Simulation summary

formula & space group & case & functional & remark & result \\
\hline
In2GeSiO7 & Cm & - & r2SCAN meta-GGA & - & G$_{Hill}$ 58.09 GPa; modulus of elasticity (Hill average) 154.3 GPa \\
MoTiN & P2$_1$/c & - & PET-OMAD-S (machine-learned potential) & - & G$_{Hill}$ 90.72 GPa; modulus of elasticity (Hill average) 238.4 GPa; highest Γ-point phonon frequency of the simulation cell 648.9 cm⁻¹; ΔE relative to the Imma configuration -18.61 meV atom⁻¹; Poisson's ratio (Hill) 0.314; polycrystalline longitudinal sound velocity 6.746 km s⁻¹ \\
Nb$_3$ZrC$_2$N$_2$ & Pm & - & MACE-MPA-0 (machine-learned potential) & - & G$_{Hill}$ 87.36 GPa; modulus of elasticity (Hill average) 238.2 GPa; Poisson's ratio (Hill) 0.363; polycrystalline longitudinal sound velocity 7.372 km s⁻¹; polycrystalline shear wave velocity 3.415 km s⁻¹; θ$_D$ from the mean sound velocity 504.5 K \\
Al$_3$As$_2$Sb & P3m1 & - & PET-MAD-S 1.6 (machine-learned potential) & - & G$_{Hill}$ 34.75 GPa; modulus of elasticity (Hill average) 87.63 GPa; elastic stiffness c11 111.1 GPa; elastic stiffness c12 37.94 GPa; elastic stiffness c13 31.42 GPa; elastic stiffness c33 126.5 GPa \\
Sn$_2$Pb$_3$S$_2$Se$_3$ & R$\bar{3}$m & - & PET-MAD-S 1.6 (machine-learned potential) & - & G$_{Hill}$ 24.62 GPa; modulus of elasticity (Hill average) 63.57 GPa; elastic stiffness c11 82.12 GPa; elastic stiffness c12 29.62 GPa; elastic stiffness c13 40.48 GPa; elastic stiffness c33 71.21 GPa \\
Hf$_3$Sr$_2$BaO$_9$ & P4/mmm & - & MACE-MPA-0 (machine-learned potential) & - & G$_{Hill}$ 97.95 GPa; modulus of elasticity (Hill average) 244.6 GPa; elastic stiffness c11 321.6 GPa; elastic stiffness c12 83.93 GPa; elastic stiffness c13 82.02 GPa; elastic stiffness c33 320.0 GPa \\
SnZrS$_4$ & P$\bar{3}$m1 & - & PBE+D3(BJ) & - & G$_{Hill}$ 25.35 GPa; modulus of elasticity (Hill average) 62.19 GPa; elastic stiffness c11 132.8 GPa; elastic stiffness c12 30.42 GPa; elastic stiffness c13 10.81 GPa \\
SrLiP & P$\bar{6}$2m & - & PET-OMat-S (machine-learned potential) & - & G$_{Hill}$ 27.72 GPa; modulus of elasticity (Hill average) 68.49 GPa; elastic stiffness c11 67.12 GPa; elastic stiffness c12 28.27 GPa; elastic stiffness c13 26.27 GPa; elastic stiffness c33 96.71 GPa \\
GaSc$_2$YN$_4$ & I4/mmm & - & PET-OMat-S (machine-learned potential) & - & G$_{Hill}$ 108.4 GPa; modulus of elasticity (Hill average) 269.7 GPa; elastic stiffness c11 295.2 GPa; elastic stiffness c12 80.78 GPa; elastic stiffness c13 125.4 GPa; elastic stiffness c33 344.2 GPa \\
ordered MoAs$_{0.5}$P$_{0.5}$ & P$\bar{6}$m2 & - & MACE-MPA-0 (machine-learned potential) & - & G$_{Hill}$ 127.9 GPa; modulus of elasticity (Hill average) 320.3 GPa; elastic stiffness c11 346.5 GPa; elastic stiffness c12 101.9 GPa; elastic stiffness c13 159.5 GPa; elastic stiffness c33 439.9 GPa \\
TaCu & Cmcm & - & PET-MAD-S 1.6 (machine-learned potential) & doubtful: it relaxed to a cell whose proportions differ from the given one's by over 8% & G$_{Hill}$ 54.82 GPa; modulus of elasticity (Hill average) 149.0 GPa; Poisson's ratio (Hill) 0.359; polycrystalline longitudinal sound velocity 4.278 km s⁻¹; polycrystalline shear wave velocity 2.008 km s⁻¹; θ$_D$ from the mean sound velocity 273.3 K \\
Co$_8$NbTi$_3$ & R3m & - & MACE-MPA-0 (machine-learned potential) & - & G$_{Hill}$ 66.81 GPa; modulus of elasticity (Hill average) 179.9 GPa; elastic stiffness c11 291.2 GPa; elastic stiffness c12 150.6 GPa; elastic stiffness c13 142.2 GPa; elastic stiffness c33 302.3 GPa \\
YSc4InN6 & Cm & - & PET-OMAD-S (machine-learned potential) & - & G$_{Hill}$ 127.3 GPa; modulus of elasticity (Hill average) 311.4 GPa; Poisson's ratio (Hill) 0.223; polycrystalline longitudinal sound velocity 8.104 km s⁻¹; polycrystalline shear wave velocity 4.841 km s⁻¹; θ$_D$ from the mean sound velocity 698.5 K \\
BiGa & F$\bar{4}$3m & at the lattice parameters of GaSb & PBE+D3 & - & G$_{Hill}$ 22.04 GPa; modulus of elasticity (Hill average) 59.24 GPa; elastic stiffness c11 81.39 GPa; elastic stiffness c12 54.14 GPa; elastic stiffness c44 30.43 GPa; Poisson's ratio (Hill) 0.344 \\
AlInScN$_3$ & Cm & ordering with Cm symmetry, 29% of pairs unlike & PET-MAD-S 1.6+D3(BJ) (machine-learned potential) & - & G$_{Hill}$ 67.40 GPa; modulus of elasticity (Hill average) 177.1 GPa; highest Γ-point phonon frequency of the simulation cell 750.8 cm⁻¹; ΔE relative to the Cc configuration -4.221 meV atom⁻¹ \\
Hf2CoPt3Si4 & C222 & - & PET-OMat-S (machine-learned potential) & - & G$_{Hill}$ 67.44 GPa; modulus of elasticity (Hill average) 180.2 GPa \\